Simulation summary

crystal  space group  system  theory  remark  CBM effective mass [mₑ]
GeFBr  #12  -  TASK  doubtful  0.70
ordered Ge0.75Si0.25  #12  [100] axis strained uniaxially by +0.5%  r²SCAN  doubtful  0.17
ordered MgZr0.5Ti0.5O3  #123  -  revTPSS  -  0.27
Mg2SiS4  #164  [11-20] axis strained uniaxially by -2%  SCAN+rVV10  -  0.34